Simulation summary

Task: estimate the HSE06 result for AlTa₂O₆ (aluminum tantalum oxide) (P4₂/mnm).
Answer: calculated least direct gap 1.54 eV and calculated band gap with spin-orbit coupling 1.44 eV

Task: estimate the HSE06 result for BaTi₅O₁₁ (barium titanium oxide) (P2₁/c).
Answer: calculated least direct gap 4.27 eV and calculated band gap with spin-orbit coupling 4.27 eV

Task: estimate the r²SCAN+rVV10 result for Sr₅Cu₂O₈ (strontium copper oxide) (I4/mmm).
Answer: calculated least direct gap 0.82 eV

Q: What does HSE06 give for SrAlSiN₃ (Cc)?
A: The calculated least direct gap is 4.72 eV, the calculated band gap with spin-orbit coupling is 4.62 eV, the density is 4.20 g/cm³ and the energy above competing phases is 6 meV/atom.
Measurements on SrAlSiN3 (orthorhombic, Cmc21) find a density of 4.145 g/cm³ (calculated from X-ray cell).